Calculated properties

DFT-r2SCAN run on Bi15Sc16RhO48 [R3] finished: net magnetic moment = 0.0 μB per atom
HSE06 without dispersion (on r2SCAN+rVV10's structures) run on o'-P2O5 [Pnma], scheme: MBD-FI, parts: layers finished: exfoliation energy in HSE06 without a dispersion term = 15.7 meV/Å²
r2SCAN+U run on Rb2V3O8 [P4bm] finished: swelling on filling with Li = 0.5 %, mean voltage on filling with Li = 1.64 V, energy above rivals once filled with Li = 98 meV per atom, Li atoms taken up per formula unit = 2, mean binding energy of Li in the voids = 1.64 eV
DFT-r2SCAN run on Ba2Ta2O7 [Cmcm] finished: computed least direct gap = 3.46 eV
DFT-r2SCAN run on Al2Fe3 [Fdd2] finished: density = 5.81 g/cm³, energy above competing phases = 82 meV/atom, cohesive energy = 4.39 eV/atom, states at Fermi level = 0.48 per eV per atom
DFT-r2SCAN run on Cu3PdLi3 [P6_3/m], (41-50) slab finished: work function = 2.9 eV
DFT-r2SCAN run on Ti2In2O7 [Fd-3m], (110) slab (remark: perhaps lowered by a distortion) finished: surface energy = 1.0 J/m²
DFT-r2SCAN run on Tl3F5 [Pnma] finished: bulk modulus = 44 GPa
DFT-r2SCAN run on Pt8Y [I4/mmm] finished: bulk modulus = 227 GPa
DFT-r2SCAN run on AlNiCe [P-62m] finished: net magnetic moment = 0.0 μB per atom
DFT-r2SCAN run on PtRh [R-3m] finished: volume = 15 Å³ per atom
DFT-r2SCAN run on Mg4Al3Os(HPO4)4(PO4)4·8H2O [P1], (001) slab finished: surface energy = 0.6 J/m²
DFT-HSE06 run on LaNb3O9 [C2/m] finished: computed band gap = 3.2 eV [expt.: LaNb3O9 (perovskite): band gap = 3.22 eV]
r2SCAN+rVV10 run on BiNd5Te4 [Immm], neutral vacancy on the tellurium sublattice (V_Te), tellurium-rich environment finished: formation energy = 4.1 eV
r2SCAN+rVV10 run on Sc2TeSe2 [Immm] finished: density = 4.70 g/cm³, energy above competing phases = 33 meV/atom, cohesive energy = 5.03 eV/atom
r2SCAN+rVV10 run on V5Te8 [C2/m] finished: density = 6.63 g/cm³, energy above competing phases = 152 meV/atom, cohesive energy = 3.86 eV/atom, states at Fermi level = 0.42 per eV per atom
DFT-PBEsol run on Pd6AuZn [Fm-3m] finished: mean surface energy of the equilibrium shape = 1.59 J/m², flatness of the equilibrium shape = 1, elongation of the equilibrium shape = 1, sphericity of the equilibrium shape = 0.93, formation energy of a 5 nm particle = -0.003 eV per atom
r2SCAN+rVV10 run on ZnGaPbSb3 [Imm2], (001) surface finished: surface energy = 0.6 J/m²
r2SCAN+rVV10 run on Bi2Ca3O [Cmcm] finished: density = 5.83 g/cm³, energy above competing phases = 38 meV/atom, cohesive energy = 4.12 eV/atom, states at Fermi level = 0.13 per eV per atom
DFT-r2SCAN run on Zn7La8LiC8 [Cm] finished: net magnetic moment = 0.0 μB per atom
r2SCAN+rVV10 run on La2MgAl7 [P-4m2], (112) surface finished: surface energy = 0.9 J/m²
DFT-r2SCAN run on Nb3AgO8 [P2_1/c] finished: density = 5.67 g/cm³, energy above competing phases = -1 meV/atom, cohesive energy = 6.30 eV/atom
DFT-r2SCAN run on Ga3CoSc3 [C2/m], (20-1) slab finished: adsorption energy of whole H2O in r2SCAN = -0.98 eV
HSEsol run on Ag40GeSi7O32 [Cm] finished: computed band gap with spin-orbit coupling = 1.64 eV, density = 7.63 g/cm³, energy above competing phases = 14 meV/atom